Task: estimate the PET-MAD-S 1.6 (machine-learned potential) result for PbZnSe2 (space group P3m1) (remark: without LO-TO splitting).
Answer: highest Γ-point phonon frequency 209 1/cm

Q: What does optB88-vdW give for HfZrCN (space group P3m1) (remark: without LO-TO splitting)?
A: The highest Γ-point phonon frequency is 695 1/cm.